Task: estimate the ωB97X-D3(BJ) result for gaseous CH3CHFCH3⁺ (doublet, cation of: 2-fluoropropane).
Answer: Hirshfeld spin population on the CH group 0.29 and Hirshfeld spin population on the F atom 0.13